Computed values

Within PBEsol, Ti2Hf(100) surface (space group C2/m, monoclinic) (9.7 Å thick) is found to have a density of states within about 0.2 eV of the Fermi level of 1.444 states/eV per atom.